DFT results

Within hybrid DFT (HSE06), Rb2MgCdF6 (Fm-3m) (remark: doubtful: two programs disagree under PBEsol) is found to have a hole mass (harmonic mean over directions) of 7.236 m_e. Cd4Se3Te (Cm) ((100)-plane biaxial strain: +1.2%) was studied in vdW-DF-cx, where its volume equals 30 Å³/atom. Within DFT (r2SCAN), InB3PBi3 (Pmm2) (remark: doubtful: the result may have an error that comes from the set-up or the analysis) is found to have a mean distance from the B site to its first shell of neighbours of 2.148 Å. Within DFT-PBEsol, Cr2Co3Sn2 (R3m) (+2% (0001) biaxial strain, out-of-plane dimension fixed) is found to have a density of states within about 0.2 eV of the Fermi level of 1.115 states/eV per atom, a spin polarisation near the Fermi level of 86.63 %, a largest spin moment on one atom of 2.572 μB, an energy relative to the unstrained cell of 13.09 meV/atom and a mean in-plane stress, positive in tension of 7.189 GPa.